Computed values

HSE06 run on Pd4Mg3Sb (R-3m), neutral Sb-site vacancy, 32-atom supercell finished: density of states within about 0.4 eV of the Fermi level = 0.296 states/eV per atom
SevenNet-0 (machine-learned potential) run on Al8AgCuAu6La4 (I-42m) finished: energy of formation = -0.71 eV/atom